Calculations on YBiO₄ (space group C2/c, No. 15) with r²SCAN yield an electrons per atom (filled shells, O 2p) of 4.9 and a band centre from the valence band top (filled shells, O 2p) of -1.91 eV.
Calculations on MgNi₂ (space group P6₃/mmc, No. 194) with r²SCAN yield a unscreened plasma energy of free electrons of 4.21 eV, a least unscreened plasma energy over polarisations of 3.71 eV, a lowest plasmon of 10.90 eV, a plasmonic quality −ε1/ε2 at 633 nm of 0.44, a sunlight absorbed by an opaque piece of 34 % and a daylight through a 10 nm film of 25 %.